{"compound": "anatase TiO2", "space_group": "I41/amd", "system": "+1.6% uniaxial strain along [001]", "method": "r2SCAN", "mean transverse strain [%]": -0.471}
{"compound": "GeAs4STe6", "space_group": "P-3m1, trigonal", "method": "HSE06", "calculated band gap [eV]": 0.49}
{"compound": "Al2InScN4", "space_group": "P-4m2, tetragonal", "method": "vdW-DF-cx", "calculated smallest direct gap [eV]": 2.161}
{"compound": "Tl2In3Cl2Br3", "space_group": "Cm", "method": "optB88-vdW", "remark": "doubtful", "mean electron effective mass [m_e]": 0.31}
{"compound": "Mg4ZnS2Se3", "space_group": "Imm2", "system": "-0.75% biaxial strain in the (001) plane", "method": "PBEsol", "volume [Å³/atom]": 23.8}
{"compound": "MgBaCO3F2", "space_group": "P63/m, hexagonal", "method": "SevenNet-0 (machine-learned potential)", "formation energy [eV/atom]": -2.76}
{"compound": "Ga3P2As", "space_group": "P-4m2, tetragonal", "system": "using the In3P2As cell parameters", "method": "HSE12", "calculated band gap [eV]": 0.56}
{"compound": "Nb2HfSi2C5", "space_group": "R3m, rhombohedral", "method": "HISS", "volume [Å³/atom]": 12.8}